Simulation summary

Crystal & Space group & Case & measured & Functional & Remark & Result \\
\hline
C1 Nb1 V2 & Cmcm & - & - & TPSS & - & density of states within about 0.4 eV of the Fermi level 0.522 states/eV per atom \\
ordered In$_{0.4}$Al$_{0.6}$N & C2 & (100)-oriented surface, 7.3-Å-thick slab & - & HSE06 & - & ionization energy 4.49 eV \\
MgZn3Sn2O8 & Imm2 & neutral Zn vacancy (6-fold site), 28-atom cell & - & LDA & doubtful: the moment doesn't fit the electron count, so bands are partly filled on this k-mesh & net spin moment of the cell 1.537 μB; largest spin moment on one atom 0.340 μB \\
Mo3 Si2 V3 & R32 & - & - & HSE06 & - & density of states within about 0.4 eV of the Fermi level 0.320 states/eV per atom \\
zircon-type bismuth vanadate & - & Er replacing Bi (Er$_{\mathrm{Bi}}$), 1 in every 6 substituted & - & PBEsol & - & lattice constant a 7.269 Å; lattice constant c 6.372 Å; mean distance from the doped site to its 8 nearest neighbours 2.372 Å; change in volume per atom -1.463 % \\
Ni5 Ti1 & - & slab cut parallel to the (010) plane, slab thickness of about 10 Å & - & PBEsol & - & density of states within about 0.2 eV of the Fermi level 1.149 states/eV per atom \\
Hf5Si3 & P63/mcm & - & a = 7.89, c = 5.55 Å (Mn5Si3 type) & r2SCAN & - & lattice constant a 7.863 Å; lattice constant c 5.480 Å \\
Pt1 V2 & Fmmm & (001)-oriented surface, 11.7-Å-thick slab & - & HSE06 & - & work function 4.59 eV \\
MgY2Ag & P4/mmm & (110) surface, 5.2 Å film & - & r2SCAN & - & surface energy 1.06 J/m2 \\
Al3 Pd1 Sr1 & I4mm & (100)-oriented surface, 13.0-Å-thick slab & - & HSEsol & doubtful: it includes the strain energy of another functional's geometry & surface energy 1.17 J/m2 \\
Sb2AsSe2 & C2/m & - & - & r2SCAN & doubtful: it includes the strain energy of another functional's geometry & energy of formation -0.18 eV/atom \\
Zn2SiO4 & R-3 & Mg substituting for Zn (site 2 of 2), 1 in 12 & undoped Zn2SiO4 (willemite, R-3): band gap = 5.4 eV & r2SCAN & - & computed widest gap near the Fermi level 3.590 eV; computed gap between filled and empty levels 3.590 eV \\
Al1 In5 P4 Sb2 & P3m1 & Sn replacing Sb (SnSb) (site 1 of 2), 1 in every 6 substituted & - & r2SCAN & - & substitution energy 0.61 eV \\
Cd2 Hf1 Mg1 & P4/mmm & - & - & PBEsol & - & density of states within about 0.4 eV of the Fermi level 0.451 states/eV per atom \\
B2 Ba1 Co2 & I4/mmm & - & - & PBEsol & - & volume 14.5 Å³/atom \\
Mg1 Nb2 S4 & Pnnm & (001)-oriented surface, 6.7-Å-thick slab & - & HISS & - & computed smallest direct gap 0.679 eV \\